| formula | system | method | remark | change in specific resistance relative to the clean grain boundary [fΩ m²] | RA product [fΩ m²] | mean electron reflectivity [%] | areal Landauer conductance [×10¹⁵ S/m²] |
|---|---|---|---|---|---|---|---|
| Al at the Σ7 (321) symmetric tilt boundary with a [-111] tilt axis in fcc iridium | Ir-site substitution, solute areal density 1.21 nm⁻² | PBEsol + spin-orbit coupling + Landauer transport | the same calculation in r2SCAN missed its lab check on pure metals' clean boundaries; may not be converged | 0.029 | 0.772 | 59.6 | 0.7721 |